Simulation summary

Formula; Case; Theory; Remark; d(C–Hf) of the new bond in the product [Å]
amorphous HfF4; ligand transfer F* + In(CH3)3 → CH3* + InF(CH3)2, which hands CH3 to a top Hf atom (originally bonded to 6 F), 1.39 nm² cell; r2SCAN+rVV10; one site of one small amorphous model; 2.17